At the r2SCAN+rVV10 level, a Cl atom (in Cl3Ta; bonded to Ta, and to Mo of the surface) of reacted TaCl5 (split into Cl3Ta (on Mo) and 2 × Cl (on Mo)) on bare Mo(110) (coverage 0.89 per nm²) (remark: other products may be lower) shows a chlorine–tantalum bond length of 2.37 Å, a Cl–Mo bond length to the surface of 2.56 Å and a height along the surface normal, measured from the adsorbate-free slab's topmost heavy atom of 2.7 Å.
At the r2SCAN+rVV10 level, a Cl atom (bonded to Ta; accepting an H bond from O; one of 3 alike) of intact adsorbed TaCl5 on amorphous HfO2 with 6.7 OH per nm² (coverage 0.84 per nm²) (remark: one small patch, and a learned potential made the glass; a bond of the surface opens) shows a chlorine–tantalum bond length of 2.42 Å, an accepted H-bond length (H···acceptor, O donor) of 2.19 Å and a height along the surface normal, measured from the adsorbate-free slab's topmost heavy atom of 1.5 Å.
At the r2SCAN+rVV10 level, a Cl atom (in Cl3HOTa; bonded to Ta) of the adsorbed product of the step O-TaCl4* + H2O → O-TaCl3(OH)* + HCl (earlier: TaCl5 binds at O-H and loses Cl as HCl) on amorphous InGaZnO4 with 6.9 OH per nm² (coverage 0.86 per nm²) (remark: one small patch, and a learned potential made the glass; the surface is metastable, as it has a lower form; the product may have lower forms) shows a chlorine–tantalum bond length of 2.33 Å and a height along the surface normal, measured from the adsorbate-free slab's topmost heavy atom of 1.8 Å.
At the r2SCAN+rVV10 level, a Cl atom (in Cl4Ta; bonded to Ta, and to Ru of the surface; one of 3 alike) of the adsorbed product of the step TaCl5 → TaCl4* + Cl* on clean (0001) surface of ruthenium (adsorbed at a surface density of 0.99 × 10¹⁴ per cm²) (remark: the product may have lower forms) shows a chlorine–tantalum bond length of 2.44 Å, a Cl–Ru bond length to the surface of 2.47 Å and a height along the surface normal, measured from the adsorbate-free slab's topmost heavy atom of 2.5 Å.
According to r2SCAN+rVV10, a Cl atom (in Cl3Ta; bonded to Ta, and to Si of the surface) of reacted TaCl5 (split into Cl3Ta (on Co and Si), Cl (on Si) and Cl (on Co and Si)) on uncovered (111) face of CoSi2 with a terminal silicon–cobalt–silicon trilayer (adsorbed at a surface density of 0.91 × 10¹⁴ per cm²) (remark: other products may be lower) has a chlorine–tantalum bond length of 2.72 Å, a Cl–Si bond length to the surface of 2.19 Å and a height along the surface normal, measured from the adsorbate-free slab's topmost heavy atom of 2.2 Å.
At the r2SCAN+rVV10 level, a Cl atom (bonded to Ta) of intact adsorbed TaCl5 on clean (111) surface of copper (adsorbed at a surface density of 1.14 × 10¹⁴ per cm²) shows a chlorine–tantalum bond length of 2.33 Å and a height along the surface normal, measured from the adsorbate-free slab's topmost heavy atom of 4.7 Å.
According to r2SCAN+rVV10, a Cl atom (bonded to Ta) of intact adsorbed TaCl5 on bare TiN(100) (coverage 0.86 per nm²) has a chlorine–tantalum bond length of 2.38 Å and a height along the surface normal, measured from the adsorbate-free slab's topmost heavy atom of 4.6 Å.
At the r2SCAN+rVV10 level, a Cl atom (in Cl4Ta; bonded to Ta; accepting an H bond from O; one of 4 alike) of the adsorbed product of the step O-H* + TaCl5 → O-TaCl4* + HCl on hydroxyl-covered (0001) face of alpha-Al2O3 bearing 15.3 bridged OH groups per square nanometre (adsorbed at a surface density of 0.73 × 10¹⁴ per cm²) (remark: the product may have lower forms) shows a chlorine–tantalum bond length of 2.40 Å, an accepted H-bond length (H···acceptor, O donor) of 2.45 Å and a height along the surface normal, measured from the adsorbate-free slab's topmost heavy atom of 2.7 Å.